Computed values

* BeZn3Se2STe (Cm): PBEsol+D3 mh* (harmonic average over directions) 0.314 m_e
* monoclinic GaAgP2S6 (#5): r²SCAN+D3(BJ) mh* (harmonic average over directions) 0.850 m_e